We ran PBEsol (partly with r2SCAN force constants) + T-matrix and Boltzmann transport on W on Si's site in zinc-blende GeSi in F-43m (ordered model, neutral, 2 unpaired electrons, 1e20 defects/cm³) (remark: the same calculation in r2SCAN missed its lab check; leaves out scattering by the defect's spin or reorientation; from a small supercell, whose images affect the defect strongly; the real, disordered material conducts heat much less well) and found that its mean phonon relaxation rate due to defect scattering at 0.5 THz is 0.093 ns⁻¹, its mean phonon relaxation rate due to defect scattering at 1 THz is 2.4 ns⁻¹, its mean phonon relaxation rate due to defect scattering at 1.5 THz is 83 ns⁻¹, its mean phonon relaxation rate due to defect scattering at 2 THz is 110 ns⁻¹, its mean phonon relaxation rate due to defect scattering at 3 THz is 91 ns⁻¹ and its mean phonon relaxation rate due to defect scattering at 4 THz is 76 ns⁻¹. When the Σ3 (110)_1/(114)_2 ATGB (rotation axis [11̄0]) in diamond-cubic Si is calculated with hybrid DFT (HSE06) (remark: not checked against measurements; may depend on the cell's size), the EGB is 0.464 J/m^2. We ran r2SCAN with semicore states on a Zn atom (bonded to 5 O at 1.91 to 2.27 Å) in amorphous In-Ga-Zn oxide (In:Ga:Zn = 1:3:6) (defect-free, quenched sample 1) (remark: such values missed their lab check; a learned potential made the glass) and found that its ⁶⁷Zn quadrupolar coupling constant C_Q is 22.7 MHz. We ran PBEsol on r2SCAN+rVV10 geometries on a shorted metal-ferroelectric-metal structure of Pca2_1 Hf₀.₅Zr₀.₅O₂(111) with Ru(0001) as top and bottom electrodes (6 cation planes thick, ordered alloy, hcp Ru strained to fit the film, abrupt single-domain model, polarization counted from cubic fluorite, with Si in place of all the outermost cations at its top interface, polarized toward the top interface) (remark: not checked against measurements; the film became distorted at an interface) and found that its Δ(E_CBM − EF) at the top interface relative to the stoichiometric termination is 0.26 eV. When the gas-phase reaction HfI4 + Si(OCH3)(OSiH3)3 → Hf(OSi(OSiH3)3)I3 + CH3I (second reactant: a molecular model of a methoxy group; surface modeled: silica) is calculated with ωB97X-D3(BJ), the Hf–I bond distance (reacting bond, first reactant) is 2.64 Å, the Hf–I Mayer bond order in the first reactant (reacting bond) is 1.26, the Hirshfeld atomic charge on hafnium in reactant 1 is 0.39 e, the r(C-O) for the reacting bond of reactant 2 is 1.42 Å, the MBO of the reacting C–O bond in reactant 2 is 0.87 and the q(C) (Hirshfeld, second reactant) is -0.02 e. We ran r2SCAN+rVV10 on a free-standing (110) film of 8 cation layers cut from cubic (fluorite, Fm-3m) CeO2 (with 2 HF taken up on each face per 42 Å² cell) (remark: not checked against measurements; sensitive to the arrangement of H) and found that its ⟨d_bond⟩ in cation layer 7 from the higher-E_vac face is 2.342 Å and its ⟨d_bond⟩ in cation layer 8 from the higher-E_vac face is 2.288 Å. We ran r2SCAN-D4//PBE0-D3(BJ) on the gas-phase reaction HCl → Cl + H (remark: not checked against measurements) and found that its heat of reaction, ΔH, at 298 K is 427.4 kJ mol⁻¹. We ran r2SCAN+rVV10 on r2SCAN geometries on an K atom inserted into amorphous Si₃N₄ (charge state q = +1, arithmetic mean over cells) (remark: not checked against measurements; a learned potential made the glass; a saddle is unconfirmed; the guest binds to a flaw of the glass in some cells; a lower path may be missing) and found that its energy barrier to migrate 10 Å from the most stable site is 5.66 eV. When the etch step (*O)SiF3 + H2O(g) → *OH + SiF3(OH)(g) (H2O breaking the last Si-O back bond; once the site has reacted with 2 HF) on a-SiO₂ surface, OH coverage 4.1 nm⁻² (1.45 nm² cell, Si site starting with 1.57, 1.57 and 1.57 Å bonds to F and one 1.59 Å bond to O) is calculated with r2SCAN+rVV10 (remark: one patch of a glass that a learned potential made; one site of one small amorphous model; the surface is metastable, as it has a lower form), the silicon-oxygen distance in the transition-state geometry, for the bond that forms is 1.73 Å, the oxygen-hydrogen distance in the transition-state geometry, for the bond that forms is 1.13 Å, the interatomic O-H distance in the activated complex (bond cleaved by the reaction) is 1.33 Å, the interatomic Si-O distance in the activated complex (bond cleaved by the reaction) is 1.87 Å and the lower bound on the imaginary frequency of the transition state is 885 cm-1. We ran RPBE//r2SCAN+rVV10 on the reaction O-H* + Hf(NMe2)4 → O-Hf(NMe2)3* + HNMe2 (first ligand exchange) on amorphous HfO₂ with 6.7 OH groups per square nanometer (1.19 nm² supercell) (remark: r2SCAN+rVV10 missed its lab check on barriers; a barrierless path may exist; a lower path may exist; one patch of a glass that a learned potential made) and found that its barrier height referenced to the adsorbed state is 0.42 eV, its transition-state energy relative to the separated reactants is 0.34 eV, its reverse activation energy from the adsorbed products is 0.73 eV and its energetic span of the reaction path, desorption included (largest rise from any state to a later one) is 0.42 eV. We ran hybrid DFT (HSE06) on near-interfacial V_O defect with one H atom added, a-HfO₂ on a-In₃GaZn₂O₈ (within non-crystalline In₃GaZn₂O₈, 1.2 Å from interface no. 1) (remark: one site in one model; shallow levels aren't counted; the passivant doesn't stay bonded at the defect; a nearby site is lower; a lower state of another sort isn't counted; includes a wider rearrangement of the stack; its depth differs with its charge) and found that its stable charge state at the VBM of amorphous In₃GaZn₂O₈ is 3 e and its equilibrium charge state at EF = EC in a-In₃GaZn₂O₈ is 1 e. We ran transition-state theory on rev-vdW-DF2//r2SCAN+rVV10 on the reaction Ru(dmbd)(CO)3 → Ru(dmbd)(CO)2* + CO (Ru(dmbd)(CO)3 = tricarbonyl(2,3-dimethylbutadiene)ruthenium) on native oxide of molybdenum, modeled as amorphous MoO₃ with 4.1 OH per nm² (surface cell area 1.46 nm², p = 10 Pa) (remark: this method missed its lab check on sticking probabilities; an approximate top, which may be no true saddle; an electron probably moves on adsorption; its electronic state is in doubt; one patch of a glass that a learned potential made) and found that its log10 of the net rate per site in s⁻¹ at 150 °C, ignoring competing reactions is -5.6, its log10 of the net rate per site in s⁻¹ at 250 °C, ignoring competing reactions is -4.8, its log10 of the net rate per site in s⁻¹ at 350 °C, ignoring competing reactions is -4.2 and its log10 of the net rate per site in s⁻¹ at 450 °C, ignoring competing reactions is -3.8. We ran RPBE on Cl substituting for Si at the Σ5 (210)[001] symmetric tilt grain boundary in fluorite NiSi2 (one solute atom per 1.30 nm²) (remark: not checked against measurements) and found that its minimum segregation energy over all sites, relative to a substitutional site in bulk NiSi₂ (negative if bound) is -1.76 eV. We ran r2SCAN+rVV10 on methoxo(methyl)bis(methylcyclopentadienyl)hafnium adsorbed on a full inhibitor layer of acetic acid (bound by AcOH → C2H3O2* + ½ H2; 6.7 per nm²) on clean Cu(111) surface (surface cell area 1.48 nm²) and found that its smallest separation between an O atom of the molecule and an H atom of an inhibitor is 2.62 Å, its z(Hf, precursor) − z(top heavy atom, undisturbed layer) is 3.9 Å and its net Bader charge on the adsorbed molecule is 0.00 e. We ran LAK on r2SCAN geometries on an O atom (neighbours Ga at 1.87 Å (which has 4 O), Ga at 1.88 Å (4 O), Zn at 2.01 Å (5 O); H at 2.16 Å; 2.16 Å from the defect) at interstitial H (charge 0; as H on metal; nearest metals Zn at 1.9 Å, Ga at 1.9 Å, Ga at 2.2 Å, Ga at 2.9 Å and Zn at 2.9 Å) in amorphous Ga-Zn oxide (Ga:Zn = 5:1) (remark: a learned potential made the glass; this form is never the stable one in HSE06) and found that its oxygen-17 isotropic hyperfine coupling (HFC) is -29.3 MHz, its ¹⁷O hyperfine coupling Axx (smallest-magnitude principal value) is -12.0 MHz, its ¹⁷O HFC tensor principal value of intermediate magnitude is -12.2 MHz and its ¹⁷O hyperfine tensor eigenvalue of greatest magnitude is -63.6 MHz. When the reaction Ir(EtCp)(CO)* → Ir(EtCp)* + CO* on Ir(111) is calculated with r2SCAN+rVV10//rev-vdW-DF2 (remark: this method puts whole depositions too far uphill), the reaction energy with each species adsorbed separately is -0.31 eV. When YRu₂P₂ in I4/mmm (r2SCAN-optimized geometry) is calculated with DFT (r2SCAN), the average Fermi velocity is 6.09 ×10⁵ m/s. We ran hybrid DFT (HSE06) on Y on the Al site of an amorphous Al₂O₃ film stacked between Mo(110) electrodes (site 2.7 Å from the electrode's outer plane (interface 1), 4 O neighbours, 8.9×10¹³ /cm²) (remark: one site in one model) and found that its Bader electrons gained by the electrode from the defect is -0.31 and its QTAIM atomic charge of Y is 2.19 e. We ran DFT (r2SCAN) on an H atom (neighbours In at 1.77 Å (which has 4 O); nearest O at 2.59 and 2.68 Å) at an O vacancy holding one H (charge -1; as H on metal; the missing O was bonded to 2 In and 1 Ga; nearest metals In at 2.0 Å, In at 2.3 Å, Ga at 2.4 Å, Ga at 3.0 Å and Zn at 3.5 Å) in amorphous 3:1:2 indium-gallium-zinc oxide (remark: such values missed their lab check, which had only other elements; a learned potential made the glass; metals trap two of the electrons, and in HSE06 such forms are almost never as stable as charge +1) and found that its electric quadrupole coupling constant C_Q of the ²H nucleus is 0.057 MHz and its quadrupolar asymmetry is 0.20. When HfCl4 adsorbed on a full inhibitor layer of aniline (bound by aniline → C6H6N* + ½ H2; 2.6 per nm²) on clean Mo(110) surface (surface cell area 1.54 nm²) is calculated with transition-state theory on rev-vdW-DF2//r2SCAN+rVV10 (remark: not checked against measurements; with estimated vibrations), the Arrhenius activation energy for molecular desorption (250 °C) is 0.42 eV, the log10 of the rate constant for non-dissociative desorption in s⁻¹ at 150 °C is 12.0 and the log10 of the rate constant for non-dissociative desorption in s⁻¹ at 250 °C is 13.0. When an isolated pair of neutral Mn and Lu atoms (lowest electronic state found) is calculated with scalar-relativistic r2SCAN, the splitting between the two lowest-energy electron configurations found (R = 0.3 Å) is 0.13 eV, the splitting between the two lowest-energy electron configurations found (R = 0.35 Å) is 0.05 eV, the splitting between the two lowest-energy electron configurations found (R = 0.4 Å) is 0.25 eV, the splitting between the two lowest-energy electron configurations found (R = 1.3 Å) is 0.90 eV, the splitting between the two lowest-energy electron configurations found (R = 1.4 Å) is 0.16 eV and the splitting between the two lowest-energy electron configurations found (R = 1.5 Å) is 0.52 eV. When randomly distributed substitutional Si on Ti sites in TiC in Fm3̄m (Ti-site fraction 12%, overall site fraction 5.8/100, no phonons, direction-averaged) is calculated with r2SCAN + Kubo-Greenwood on PBEsol geometries (remark: not checked against measurements; over 15% unsure, as the sampled cells differ; the extrapolation to zero broadening is over 20% unsure; the cells have too few levels near the Fermi level for a sure extrapolation; may be somewhat high, as the method gives the perfect crystal a resistivity too; functionals differ widely on it), the residual (zero-temperature) resistivity is 20.7 μΩ-cm and the specific residual resistivity of the defects ρ0/c is 3.6 μΩ cm per % of sites. We ran optB88-vdW//rev-vdW-DF2 on the SiCl₂OH_ads → SiClOH_ads + Cl_ads step on the Ru/Si-terminated surface of CsCl-type RuSi(110) (remark: the same calculation in rev-vdW-DF2 missed its lab check) and found that its activation energy from the adsorbed reactant is 0.65 eV. We ran a collision-limit estimate on ωB97M(2)//PBE0-D3(BJ) on the gas-phase reaction Bi(NHMe)3 → Bi(NHMe)2 + NHMe (remark: not checked against measurements) and found that its log10 k∞ (s⁻¹), upper bound, 200 °C is -5.1, its log10 k∞ (s⁻¹), upper bound, 300 °C is -0.8 and its log10 k∞ (s⁻¹), upper bound, 400 °C is 2.1.